First-principles data

Within DFT-LDA, Na substituting for Hf in HfGeO4 [C2/c] (1 in 4) (remark: doubtful: it includes the strain energy of another functional's geometry) is found to have a substitution energy of 12.65 eV.
Sn_{Zn} in Zn2Au3Sr [P6/mmm] (sublattice concentration 1/12) was studied in PET-MAD-S 1.6 (machine-learned potential), where its substitution energy equals 0.47 eV.